DFT results

DFT-PBEsol gives a neutral palladium vacancy in tetragonal Ni2PdPt (P4/mmm) (32-atom cell, μi = μi(pure element)) a formation energy of 1.71 eV.